Simulation summary

Within PBEsol, B3-type Al0.67Sc0.33N:Ge with cation-site occupancies of 18.8% Ge and 6.25% compensating vacancies (fully relaxed Al20Sc16Ge9N48 supercell, one special quasi-random structure) (remark: not checked against measurements) is found to have an energy relative to the wurtzite phase of 94.2 meV per formula unit.